formula	case	theory	result
gaseous AsEt	-	PBE0-D3(BJ)	d(As-C), centre to ligand 1.969 angstrom; intrinsic atomic orbital charge on the central As 0.13 e; q(As) of the central atom from Bader analysis 0.26 e
gaseous As(CF3)3⁺	doublet, cation of: tris(trifluoromethyl)arsine	ωB97X-D3(BJ)	As(center)–C(ligand) distance 2.040 angstrom; bond angle ∠(C–As–C) 108 °
gaseous AsPhCl2	name: dichloro(phenyl)arsine	ωB97X-D3(BJ)	As(center)–C(ligand) distance 1.931 angstrom; As(center)–Cl(ligand) distance 2.174 angstrom; angle between the As–C and As–Cl bonds 98 °; bond angle ∠(Cl–As–Cl) 98 °
gaseous AsMe2⁻	singlet, anion of: dimethylarsenic	ωB97X-D3(BJ)	As(center)–C(ligand) distance 2.003 angstrom; bond angle ∠(C–As–C) 93 °
gaseous AsMe2Cl	-	PBE0-D3(BJ)	d(As-C), centre to ligand 1.954 angstrom; d(As-Cl), centre to ligand 2.203 angstrom; intrinsic atomic orbital charge on the central As 0.67 e; q(As) of the central atom from Bader analysis 1.06 e
gaseous As(nPr)3	-	PBE0-D3(BJ)	d(As-C), centre to ligand 1.972 angstrom; intrinsic atomic orbital charge on the central As 0.51 e; q(As) of the central atom from Bader analysis 0.85 e
gaseous As(iBu)Cl2	-	PBE0-D3(BJ)	d(As-C), centre to ligand 1.962 angstrom; d(As-Cl), centre to ligand 2.185 angstrom; intrinsic atomic orbital charge on the central As 0.73 e; q(As) of the central atom from Bader analysis 1.19 e
gaseous As(CF3)	name: (trifluoromethyl)arsenic	ωB97X-D3(BJ)	d(As–C) 2.004 angstrom
gaseous As(CF3)⁻	doublet, anion of: (trifluoromethyl)arsenic	ωB97X-D3(BJ)	d(As–C) 1.991 angstrom